Formula  Symmetry  System  Theory  Remark  Result
Mg2SiGeN4  Pc  -  r2SCAN+D3(BJ)  -  computed bandgap energy 4.06 eV
NaMgAs  #129  -  HSE06  -  computed bandgap energy 1.79 eV
IrRhAl2  #67  -  PBEsol  -  θD^el 370.3 K
RbFe2As2  #139  -  LDA  doubtful: it relaxed to a cell whose proportions differ from the given one's by over 8%  atomic volume 18.9 Å³/atom
antiperovskite tetramanganese nitride  #221  +0.5% uniaxial deformation along [001]  r²SCAN  -  lowest ω_opt(Γ) (< 0 if imaginary) 188.2 1/cm
Pb3Ge5  #25  -  r2SCAN+rVV10  -  computed bandgap energy 0.00 eV
WIr5Al4  #123  -  PBEsol  -  lattice parameter a 2.896 angstrom; cell length c 16.25 angstrom; volumetric mass density 15.27 g/cm3; ⟨dNN⟩ 2.597 angstrom
SrCaZrPbO6  R3  +1.6% uniaxial strain along [1-100]  r²SCAN  -  static relative permittivity 22.5